crystal	case	functional	remark	0 K thermochemical limit for the reaction [eV]
dissociative electron ionisation of an isolated CdH molecule into Cd⁺, neutral H and 2 outgoing electrons	-	CCSD(T)//ωB97X-D3(BJ)	not checked against measurements	9.62
gas-phase dissociative electron attachment e⁻ + MoCl4(OiPr) → MoCl4⁻ + OiPr	-	PBE0-D3(BJ)//ωB97X-D3(BJ)	not checked against measurements	-0.37
gas-phase dissociative electron attachment e⁻ + Si(NMe2)3(NEtMe) → Si(NMe2)2(NEtMe)⁻ + NMe2	-	B2GP-PLYP-D3(BJ)//ωB97X-D3(BJ)	not checked against measurements	3.27
gas-phase dissociative ionization e⁻ + Ge(CH2Ph)Cl3 → GeCl3⁺ + CH2Ph + 2 e⁻	-	r2SCAN-D4//ωB97X-D3(BJ)	not checked against measurements	11.12
electron-attachment-induced NH3 loss from gas-phase InCl3(NH3) giving InCl3⁻	-	PBE0-D3(BJ)//ωB97X-D3(BJ)	not checked against measurements	-1.22
electron-impact ion-pair formation from gas-phase HfClBr3 giving HfBr3⁺ and Cl⁻	-	B2GP-PLYP-D3(BJ)//ωB97X-D3(BJ)	not checked against measurements	9.26
gas-phase dipolar dissociation e⁻ + InCl2(NH3) → InCl2⁻ + NH3⁺ + e⁻	-	CCSD(T)//ωB97X-D3(BJ)	not checked against measurements	7.67
the gas-phase dissociative ionization e⁻ + SnMe3(dmae) → SnMe2(dmae)⁺ + CH3 + 2 e⁻	dmae: 2-dimethylaminoethoxo	ωB97M-V//ωB97X-D3(BJ)	not checked against measurements	7.76
dissociative electron ionisation of an isolated WH2 molecule into WH⁺, atomic hydrogen and 2 outgoing electrons	-	ωB97M-V//ωB97X-D3(BJ)	not checked against measurements	10.83
SiCl2I⁻ + Br dissociation channel of electron attachment to an isolated SiCl2BrI molecule	-	B2GP-PLYP-D3(BJ)//ωB97X-D3(BJ)	not checked against measurements	0.76
the gas-phase dissociative ionization e⁻ + tBuSH → CH3C(CH2)(CH3)SH + H⁺ + 2 e⁻	parent molecule: tert-butanethiol	CCSD(T)//ωB97X-D3(BJ)	not checked against measurements	17.88
gas-phase dissociative ionization e⁻ + Ru(iPrCp)2 → Ru(iPrCp) + iPrCp⁺ (rearranged) + 2 e⁻	-	r2SCAN-D4//ωB97X-D3(BJ)	not checked against measurements	12.91
the gas-phase dissociative electron attachment e⁻ + RhMeCl2 → RhCl2 + CH3⁻	-	r2SCAN-D4//ωB97X-D3(BJ)	not checked against measurements; a ground state's spin is unsure	2.25
Rh(CO)3⁻ + Cl dissociation channel of electron attachment to an isolated RhCl(CO)3 molecule	-	r2SCAN-D4//ωB97X-D3(BJ)	not checked against measurements	1.12
gas-phase dissociative ionization e⁻ + RhMe(CO)2 → Rh(CO)2 + CH3⁺ + 2 e⁻	-	PBE0-D3(BJ)//ωB97X-D3(BJ)	not checked against measurements	12.21
the gas-phase dissociative electron attachment e⁻ + C2F4 → C2F3⁻ + F	parent molecule: tetrafluoroethylene	ωB97M-V//ωB97X-D3(BJ)	not checked against measurements	3.07
Mn–S bond cleavage on electron attachment to gas-phase MnS giving S⁻ and neutral Mn	-	ωB97M-V//ωB97X-D3(BJ)	not checked against measurements	0.59
gas-phase dissociative electron attachment e⁻ + Mg(NMe2)(OH) → Mg(NMe2) + OH⁻	-	r2SCAN-D4//ωB97X-D3(BJ)	not checked against measurements	2.84
CF3CF2C(O)C(CF3)2⁻ + F dissociation channel of electron attachment to an isolated C6F12O molecule	parent molecule: perfluoro(2-methyl-3-pentanone)	r2SCAN-D4//ωB97X-D3(BJ)	not checked against measurements	0.15
gas-phase dissociative electron attachment e⁻ + NbO(OMe)3 → Nb(OMe)3 + O⁻	-	B2GP-PLYP-D3(BJ)//ωB97X-D3(BJ)	not checked against measurements	6.46
gas-phase dissociative ionization e⁻ + AgCl(CNMe) → Ag(CNMe) + Cl⁺ + 2 e⁻	CNMe: methyl isocyanide	CCSD(T)//ωB97X-D3(BJ)	not checked against measurements	17.45
gas-phase dissociative electron attachment e⁻ + Me2SO2 → CH3SO2CH2 + H⁻	parent molecule: dimethyl sulfone	CCSD(T)//ωB97X-D3(BJ)	not checked against measurements	3.72
the gas-phase dissociative ionization e⁻ + SOCl2 → SCl2⁺ + O + 2 e⁻	-	CCSD(T)//ωB97X-D3(BJ)	not checked against measurements	13.81
gas-phase dissociative ionization e⁻ + Ir(hfac)(C2H4) → Ir(hfac) + C2H4⁺ + 2 e⁻	hfac: hexafluoroacetylacetonato	PBE0-D3(BJ)//ωB97X-D3(BJ)	not checked against measurements	12.79